First-principles data

ordered Ga₀.₁₂₅Al₀.₈₇₅N in Cm, Ir substitutional on Al, ordered alloy, Wyckoff position 4b coordinated by 4 N atoms at 1.89 Å on average, using elemental reservoirs; HSE06 (remark: a hybrid suits this metal reservoir poorly; not checked against measurements); formation energy (EF = Eg/2) 7.47 eV; equilibrium charge state for a mid-gap Fermi level 0.00 e; charge-state +2 formation energy (EF at the VB maximum) 3.79 eV; charge-state +1 formation energy (EF at the VB maximum) 5.29 eV; charge-state 0 formation energy (EF at the VB maximum) 7.47 eV; charge-state -1 formation energy (EF at the VB maximum) 10.65 eV
beta-Ga2O3 in C2/m, Ir on Ga's site, on the Ga site with 6 O neighbours at a mean 2.00 Å, net spin 1 μB at charge +1 and 0 μB at charge 0; HSE06 (remark: such barriers missed their lab check, and real ones can be far lower); classical electron-capture energy barrier from the crossing of the configuration-coordinate curves, initial charge +1 0.39 eV; Marcus electron-capture barrier, q = +1 0.39 eV
α-cristobalite SiO2(101) with 4.9 F per nm², etch step (*O)SiF3 + CF3(g) → *O• + SiF3(CF3)(g) (CF3• breaking the last Si-O back bond, from the Si side; once the site has reacted with 2 HF), 1.63 nm² cell; HSE06-D3(BJ)//r2SCAN+rVV10; computed electronic gap of the starting thin slab model, counting surface states 8.10 eV; HOMO level of the slab before the etch step (E_vac = 0) -10.12 eV; pre-reaction lowest unoccupied energy level of the slab with respect to vacuum -2.02 eV; computed thin-slab bandgap (transition state, surface states included) 1.40 eV; computed post-step slab gap (thin slab, incl. surface states, free of gaseous products) 3.16 eV; highest occupied energy level of the slab relative to vacuum after the reaction step and removal of any gaseous product -9.98 eV
GeO₂ with an amorphous structure, one H2O molecule, most stable site in a single supercell, center 2.5 Å from the nearest unperturbed host atom, shortest guest–host distance d(H–O) = 2.04 Å; rev-vdW-DF2 on r2SCAN+rVV10 geometries (remark: not checked against measurements; a learned potential made the glass); solution energy E_sol (gas-phase reference, negative = bound) -1.21 eV
GaN, complex formed by a Cd substitutional on Ga and a Mn substitutional on Ga, charge 0, spin 3/2, about Cs symmetry, nucleus: Ga with 4 N at 1.89 to 2.01 Å, 3.24 Å from the atom with the most spin, mean of 2 alike; HSE06 (remark: the isotropic part lacks core polarization); ⁶⁹Ga A-tensor eigenvalue of least magnitude 23.2 MHz; intermediate-magnitude principal value of the ⁶⁹Ga hyperfine tensor 23.5 MHz; largest-magnitude principal value of the ⁶⁹Ga hyperfine tensor 27.7 MHz
bare Ru(0001) surface, band of the umbrella of CH3 bonded to N (mixed with the antisymmetric deformation of CH3 bonded to N; 2 modes per cell) at the reacting site before the step NMe2* → MeN=CH2* + H* (earlier: NMe2 is adsorbed alone), 1.0 nm² per periodic cell; rev-vdW-DF2 (remark: such values missed their lab check in r2SCAN+rVV10); harmonic vibrational frequency (intensity-weighted average) 1406 1/cm
IrO₂ in P4₂/mnm, Au substitutional on O; r2SCAN (remark: not checked against measurements); solution energy of Au relative to bulk Au and O₂ 7.19 eV
gaseous Se(NMe2), name: (dimethylamido)selenium; binary-encounter-Bethe (BEB) theory on G0W0 levels//ωB97X-D3(BJ) (remark: not checked against measurements); total electron-impact ionization cross section at 8 eV 0.00680 Å²; total electron-impact ionization cross section at 10 eV 0.686 Å²; total electron-impact ionization cross section at 12 eV 1.62 Å²; total electron-impact ionization cross section at 15 eV 3.09 Å²; total electron-impact ionization cross section at 20 eV 5.89 Å²; total electron-impact ionization cross section at 30 eV 9.81 Å²